[HSE06] 2H-aluminium nitride, Ta at the Al position (Ta_Al), Q = +1, S = 1/2, point group ~Cs: spin population summed over all Al atoms = 0.11 electrons, spin population summed over all N atoms = 0.21 electrons, spin population summed over all Ta atoms = 0.68 electrons
[HSE06-D3(BJ)] SiO2(101) (α-cristobalite, 4.9 NH2/nm²), band of the N-H stretch of weakly hydrogen-bonded NH2 bonded to Hf and Si (one mode per cell) at the reacting site after the step N-H* + HfCl4 → N-HfCl3* + HCl, cell area 1.6 nm² (remark: such values missed their lab check in r2SCAN+rVV10; one of several forms of this termination; the product may have lower forms): harmonic normal-mode frequency = 3430 1/cm
[optB88-vdW//rev-vdW-DF2] reaction Ru(CH2CHCHCH2)(PhEt)* → Ru(PhEt)* + CH2CHCHCH2* on Ru(0001) precovered with 7.5 CO per nm², 1.59 nm² cell, PhEt: ethylbenzene (remark: the same calculation in rev-vdW-DF2 missed its lab check on clean surfaces' barriers; an adsorbate's ring lies on the surface, and has nearly left its metal; an adsorbed state may be short-lived; a lower path may have been missed; only an estimate, as no saddle converged): activation energy from the adsorbed reactant = 1.48 eV
[r2SCAN] 4H-SiC [P63mc], Cr migration by the interstitial mechanism, path: the lowest for long-range travel within one plane, charge +1 (remark: a change of spin could lower the barrier; not checked against measurements): migration barrier = 3.22 eV, migration volume (positive if pressure raises the barrier) = 8.5 Å3
[RPBE on r2SCAN+rVV10 geometries] (111)-oriented polar orthorhombic HfO2 (space group Pca2_1) between short-circuited (0001)-oriented ruthenium electrodes, 6 cation planes thick, hcp Ru strained to fit the film, abrupt single-domain model, polarization counted from cubic fluorite, with 1/2 O added for each outermost cation at its top interface (remark: not checked against measurements; such voltages were far off in lab checks, mostly with the wrong sign): V_built-in (top-electrode minus bottom-electrode electron barrier, zero electric displacement) = 0.40 V
[RPBE//rev-vdW-DF2] the reaction Si3H8* → SiH3SiH2SiH2* + H* on Ni/Si-terminated NiSi(111) precovered with 2.6 PF3 per nm², 1.16 nm² cell (remark: any barrier to entering the layer is left out): transition-state energy referenced to the vapour-phase reactant = 1.14 eV
[r2SCAN on HSE06 geometries] MgO [Fm-3m], Ni on Mg's site, charge -1, spin 1/2, about D2h symmetry, nucleus: Ni with 6 O at 2.15 to 2.26 Å, part of the defect and with the most spin (remark: transition-metal guests' couplings missed their lab check; much of the isotropic part may be the PAW potential's error; the orbital term is left out, and may be large): Fermi contact term for ⁶¹Ni = 58.4 MHz
[r2SCAN+rVV10] (001)-oriented polar orthorhombic Hf0.5Zr0.5O2 (space group Pca2_1) between short-circuited (111)-oriented nickel electrodes, thickness: 8 cation planes, alloy: ordered, electrodes: fcc Ni strained to the film, model: abrupt single-domain, P reference: cubic fluorite, plane numbering: along P (remark: not checked against measurements): mean cation Bader charge q_Bader in cation plane 7 = 2.67 e, mean cation Bader charge q_Bader in cation plane 8 = 2.42 e
[r2SCAN+rVV10] a free-standing (100) film of 6 cation layers cut from body-centred tetragonal (P42/mnm) ZnO, indexed on a 5.5 × 5.5 × 3.3 Å cell, 2×1 cell, with 2 HF taken up on each face per 36 Å² cell (remark: not checked against measurements; sensitive to the arrangement of H; the k-mesh can miss a band edge): mean electron affinity χ of the two faces, referenced to the bulk conduction band minimum = 5.94 eV
[DD-PBE0] Cl on O's site in amorphous Ga-Zn oxide (Ga:Zn = 5:1), at an O site originally bonded to Ga at 1.85 Å, Ga at 1.85 Å, Ga at 1.89 Å (remark: a learned potential made the glass; not checked against measurements; one site in one model; the ion has left its site, so it's more like an interstitial near a neutral vacancy; a lower form of another sort isn't counted): (+1/-1) charge transition level below the CBM = 0.87 eV
[LAK on r2SCAN geometries] amorphous InGaZnO_x (In/Ga/Zn molar ratio 5/1/6), In atom (bonded to 4 O; 2.57 Å from the defect) at an O vacancy (charge +2; the missing O was bonded to 2 In and 2 Zn; nearest metals Zn at 2.2 Å, In at 2.2 Å, Zn at 2.6 Å, In at 2.6 Å and Ga at 3.3 Å) (remark: such values missed their lab check, which had only other elements; a learned potential made the glass; the sign means little, as η is near 1): C_Q (e²qQ/h) of ¹¹⁵In = 263 MHz
[PBEsol ΔSCF on r2SCAN+rVV10 geometries] TiN(111) slab capped by a complete layer of NH in place of the next N plane, B atom (bonded to 3 Cl, and to N of the surface) of intact adsorbed BCl3, coverage = 1.08/nm2 (remark: its lab check passed, but had no case like this; an idealized termination): B 1s binding energy (referenced to the Fermi level, calibrated to one measured line) = 192.51 eV
[r2SCAN+rVV10] bare Cu2O(111), surface Cu atom (bonded to O; 1.1 Å below the adsorbate-free surface's top heavy atom; one of 4 alike) beside reacted SiHMe3 (split into C3H9Si (on O) and OH (with O from the slab, with no bond to the surface)), coverage 0.81 per nm² (remark: another termination may be more stable; the surface is metastable, as it has a lower form; includes a rearrangement of the slab; other products may be lower): copper–oxygen bond length = 1.89 Å
[HSE06 on r2SCAN geometries] amorphous InGaZnO_x (In/Ga/Zn molar ratio 1/3/6), Zn atom (bonded to 4 O; 3.61 Å from the defect) at an O vacancy (charge 0; the missing O was bonded to 1 Ga and 2 Zn; nearest metals Zn at 1.3 Å, Ga at 1.6 Å, Ga at 2.8 Å, Zn at 2.9 Å and Zn at 3.4 Å) (remark: such values missed their lab check; a learned potential made the glass): ⁶⁷Zn quadrupolar coupling constant C_Q = -14.1 MHz
[HSE06 on r2SCAN geometries] amorphous oxide of In and Zn in the atomic ratio 1:3, Zn atom (bonded to 4 O; 3.19 Å from the defect) (the higher in coupling of 2 such) at interstitial H (charge -1; as a hydroxyl; nearest metals Zn at 2.4 Å, Zn at 2.7 Å, Zn at 2.7 Å, In at 2.8 Å and In at 2.9 Å) (remark: such values missed their lab check; a learned potential made the glass; it may ionize in a larger cell; metals trap two of the electrons, and in HSE06 such forms are almost never as stable as charge +1; includes a lasting rearrangement of the glass): ⁶⁷Zn quadrupolar coupling constant C_Q = 15.9 MHz
[HSE06 ΔSCF on r2SCAN+rVV10 geometries] amorphous InGaZnO4 with 6.9 OH groups/nm², Sn atom (in Br2HOSn; bonded to O and 2 Br, and to 3 O of the surface) of the adsorbed product of the step O-SnBr3* + H2O → O-SnBr2(OH)* + HBr (earlier: SnBr4 binds at O-H and loses Br as HBr), coverage = 0.86/nm2 (remark: its lab check passed, but had no case like this; one small patch, and a learned potential made the glass; the surface is metastable, as it has a lower form; its calibration, in a metal, may not carry over; the product may have lower forms): Sn 3d5/2 core-level binding energy (CLBE, from the surface's pre-adsorption vacuum level, aligned to one measured peak) = 491.97 eV
[rev-vdW-DF2 with HSE06 band edges] rhombohedral Bi2Se3 [R-3m], interstitial Cu, with the pure elements as reservoirs (remark: a lower state may be missing; not checked against measurements): formation energy (EF = Eg/2) = 0.21 eV, favored charge state for the Fermi level at the gap center = 1 e
[rev-vdW-DF2] elementary step SiH4* → SiH3* + H* on NbSi2(10-12) (Si termination) with CH3O pre-adsorbed at 7.8 per nm², surface cell area 1.53 nm² (remark: this method missed its lab check on clean surfaces' barriers; the surface itself rearranges; an adsorbed state may be short-lived; it may split as it lands; the layer rearranges into a higher form than its reference, and a lower one may exist; no saddle was found on the path): proposed-path barrier height above the adsorbed initial state = 0.55 eV
[transition-state theory with Eckart tunneling on PBE0-D3(BJ)//ωB97X-D3(BJ)] gas-phase formation of AlH2Cl and SiH3CH3 from AlH(CH3)Cl and SiH4 via ligand exchange (remark: not checked against measurements): common logarithm of the high-pressure limiting rate coefficient in cm³ molecule⁻¹ s⁻¹ at 100 °C = -26.6, common logarithm of the high-pressure limiting rate coefficient in cm³ molecule⁻¹ s⁻¹ at 200 °C = -23.9, common logarithm of the high-pressure limiting rate coefficient in cm³ molecule⁻¹ s⁻¹ at 300 °C = -22.2, common logarithm of the high-pressure limiting rate coefficient in cm³ molecule⁻¹ s⁻¹ at 400 °C = -20.9
[ωB97M-V//ωB97X-D3(BJ)] gas-phase formation of SiBr2I2 and HBr from SiBr3I and HI by protonolysis: enthalpy change from reactants to products at 298 K = 12.1 kJ/mol, ΔG_rxn (100 °C, 1 bar) = 11.4 kJ/mol, ΔG_rxn (200 °C, 1 bar) = 11.4 kJ/mol, ΔG_rxn (300 °C, 1 bar) = 11.4 kJ/mol, ΔG_rxn (400 °C, 1 bar) = 11.4 kJ/mol
[G0W0@ωB97X-D3(BJ)//ωB97X-D3(BJ)] gaseous RuBr2(CO)3, name: dibromotricarbonylruthenium (remark: not checked against measurements): IE of occupied level 1, numbered from the top with degenerate levels merged = 9.4 eV, IE of occupied level 2, numbered from the top with degenerate levels merged = 9.4 eV, IE of occupied level 3, numbered from the top with degenerate levels merged = 10.1 eV, IE of occupied level 4, numbered from the top with degenerate levels merged = 11.2 eV, IE of occupied level 5, numbered from the top with degenerate levels merged = 11.4 eV, IE of occupied level 6, numbered from the top with degenerate levels merged = 11.9 eV
[RPBE on r2SCAN geometries] ZrSi2 [Cmcm], V on Si's site, the lowest of the inequivalent sites (remark: not checked against measurements): dissolution energy of V with elemental bulk V and Si as reference states = 1.11 eV
[r2SCAN with semicore states] amorphous oxide of In and Ga in the atomic ratio 1:2, O atom (bonded to 1 In and 2 Ga at 1.82 to 2.52 Å), melt-quench model no. 7, without defects (remark: such values missed their lab check; a learned potential made the glass): C_Q(¹⁷O) = -4.60 MHz
[binary-encounter-Bethe (BEB) theory on Hartree-Fock orbitals with an ωB97M-V threshold] gaseous NiMe2(cod), name: (1,5-cyclooctadiene)dimethylnickel (remark: not checked against measurements; its ionization threshold is unsure): maximum total electron ionization cross section σ_max = 27.0 Å², electron energy at the peak of the ionisation cross section = 83 eV